Calculated properties

Formula  System  Theory  Remark  Vertical ionization energy from occupied level 8 (counted from the HOMO, degenerate levels as one) [eV]  Vertical ionization energy from occupied level 9 (counted from the HOMO, degenerate levels as one) [eV]  Vertical ionization energy from occupied level 10 (counted from the HOMO, degenerate levels as one) [eV]  Vertical ionization energy from occupied level 11 (counted from the HOMO, degenerate levels as one) [eV]  Vertical ionization energy from occupied level 12 (counted from the HOMO, degenerate levels as one) [eV]  Vertical ionization energy from occupied level 13 (counted from the HOMO, degenerate levels as one) [eV]
gaseous InF3(SMe2)  name: (dimethyl sulfide)trifluoroindium  G0W0@ωB97X-D3(BJ)//ωB97X-D3(BJ)  not checked against measurements  15.5  15.8  16.2  16.9  21.3  24.3